Simulation summary

LaYP2 (P4/mmm) by PET-MAD-S 1.6 (machine-learned potential) (remark: without LO-TO splitting) -> highest-frequency Γ mode without LO–TO splitting 256 cm^-1
Mo2Si5C7 (R3m) by GFN1-xTB (tight binding) -> near-Fermi-level density of states (DOS, window half-width ≈ 0.4 eV) 0.291 states/eV per atom
Al3V2As3 (R32), spin polarization neglected by GGA-PBE (remark: doubtful: it includes the strain energy of another functional's geometry) -> total energy referenced to the ferromagnetically initialised calculation 94.06 meV per V atom
AlCl3 (C2/m) by HSE06 -> calculated energy band gap 6.58 eV